Simulation summary

MnCoOsAl in F-43m was studied in DFT-r2SCAN, where its total magnetic moment per atom equals 0.00 Bohr magnetons per atom.

Within r²SCAN+rVV10, zinc-blende ruthenium carbide is found to have a total magnetic moment per atom of 0.00 Bohr magnetons per atom.

Zr₃PS₄ in R-3m was studied in DFT-r2SCAN, where its total magnetic moment per atom equals 0.00 Bohr magnetons per atom.

Pb3Ga4O6(AsO4)2 in P321 was studied in DFT-HSE06, where its total magnetic moment per atom equals 0.00 Bohr magnetons per atom.

Ta₂NbW₅Os in C2/m was studied in DFT-r2SCAN, where its total magnetic moment per atom equals 0.00 Bohr magnetons per atom.

Within DFT-r2SCAN, Mo₃N in Amm2 is found to have a total magnetic moment per atom of 0.00 Bohr magnetons per atom.

Within DFT-PBEsol, CoPt₄ in I4/mmm is found to have a total magnetic moment per atom of 0.00 Bohr magnetons per atom.

Within r²SCAN+rVV10, SrCuInS₃ in Cmcm is found to have a total magnetic moment per atom of 0.00 Bohr magnetons per atom.